First-principles data

[dielectric-dependent r²SCAN hybrid on r²SCAN geometries] BP (space group F-43m, no. 216), perfect a/2⟨110⟩ edge dislocation with a ⟨110⟩ line on {001}, Burgers vector 1/2⟨110⟩, line along ⟨110⟩, glide plane (001), core structure: 5/7 ring, dipole array with cores 15 Å apart (remark: the same calculation in HSE06 missed its lab check; the crystal between the cell's cores is strongly sheared): highest filled level above the bulk valence band (over both cores, with a bulk gap of 2.0 eV) = 0.28 eV, lowest empty level above the bulk valence band (over both cores, with a bulk gap of 2.0 eV) = 1.29 eV
[rev-vdW-DF2] clean (001) surface of monoclinic HfO2, ordered monolayer of the thiol C11H24OS (R-SH → RS* + H*, R = 11-hydroxyundecyl, H* on a surface anion), 2.53 molecules per nm², 2 per cell (remark: not checked against measurements; includes a rearrangement of the surface): reaction energy per molecule (from the uncoated surface and the gas, negative if favourable) = -2.40 eV, reaction energy per area (from the uncoated surface and the gas, negative if favourable) = -6.1 eV/nm²